Calculated properties

Calculations on O-deficient site (V_O) with added H close to the a-HfO2/a-InGa3Zn2O8 interface (2.0 Å into the amorphous HfO2 from interface 1) with r2SCAN (remark: one site in one model; includes a wider rearrangement of the stack; a lower structure may be missing; the passivant doesn't stay bonded at the defect; its depth differs with its charge; not checked against measurements) yield an E_b (positive if bound) vs. interstitial H 3.8 Å into amorphous HfO2, E_F at the valence band maximum of amorphous InGa3Zn2O8 of -0.29 eV, an E_b (positive if bound) vs. interstitial H 3.8 Å into amorphous HfO2, E_F at mid-gap of amorphous InGa3Zn2O8 of -0.29 eV and a H dissociation energy to interstitial H 3.8 Å into a-HfO2, E_F at the CBM of a-InGa3Zn2O8 of -0.29 eV.